Computed values

Crystal & Space group & Case & Method & Energy difference ΔE with respect to the unstrained lattice [meV per atom] & Average in-plane stress (tensile positive) [GPa] \\
\hline
rhombohedral ordered HgSe0.8Te0.2 & R3m & -3% biaxial strain in the (0001) plane & PET-MAD-S 1.6 (machine-learned potential) & 12.72 & -2.171 \\